DFT results

| Compound | Case | Method | Remark | Fermi level, counted upwards from the conduction band minimum, at which the ion takes two electrons and parts into a neutral O vacancy and a distant ion (charge +1) [eV] |
|---|---|---|---|---|
| chlorine incorporated in place of oxygen in the amorphous InGaZnO₄ network | O site, originally CN = 3 with r(O–Ga) = 1.89, 1.89 Å and r(O–In) = 2.20 Å | DD-PBE0 | a learned potential made the glass; not checked against measurements; one site in one model | -0.17 |
| Cl_O defect in a-Ga-Zn-O (Ga/Zn = 1/1) | O site, originally CN = 3 with r(O–Ga) = 1.83, 1.84 Å and r(O–Zn) = 1.98 Å | DFT-r2SCAN | a learned potential made the glass; not checked against measurements; one site in one model; includes a lasting rearrangement of the glass | 0.25 |
| F on O's site in amorphous In-Ga-Zn oxide (In:Ga:Zn = 1:1:2) | at an O site originally bonded to Ga at 1.86 Å, Ga at 1.88 Å, Zn at 1.99 Å | DD-PBE0 | a learned potential made the glass; not checked against measurements; one site in one model | 0.20 |